Calculated properties

Within HSE06, Au on Si's site next to B on Si's site in diamond cubic Si in Fd-3m (charge +1, spin 1/2, about C3v symmetry, nucleus: Au with 1 B at 2.23 Å and 3 Si at 2.51 Å, part of the defect, 2.23 Å from the atom with the most spin) (remark: sensitive to the k-mesh) is found to have a Voronoi atomic spin population ρ of 0.134 electrons, a s-projected spin magnetization within the atom's PAW sphere of 0.016 electrons, a l = 1 component of the spin population in the atom's PAW sphere of 0.081 electrons and a d-orbital spin population in the atom's PAW sphere of 0.004 electrons.
Within DD-PBE0 on HSE06 geometries, Cr incorporated on the Hf sublattice (CrHf) in monoclinic HfO2 in P21/c, #14 (charge -1, spin 3/2, about C1 symmetry, nucleus: Hf with 7 O at 2.04 to 2.24 Å, 3.09 Å from the atom with the most spin) is found to have a Voronoi atomic spin population ρ of 0.002 electrons.
Cl incorporated on the C sublattice adjacent to the H interstitial (Cl_C–H_i) in 4H-SiC (4H polytype, charge +1, spin 1/2, on the quasi-cubic site of C, about C1 symmetry, nucleus: C with 4 Si at 1.83 to 1.90 Å, 1.83 Å from the atom with the most spin) was studied in r2SCAN on HSE06 geometries, where its Voronoi atomic spin population ρ equals 0.029 electrons.